Calculated properties

Zr<sub>2</sub>TiCrS<sub>8</sub> (P-3m1), fixed Zr<sub>2</sub>TiTaS<sub>8</sub> cell by hybrid DFT (HSE06) -> calculated band gap 0.0 eV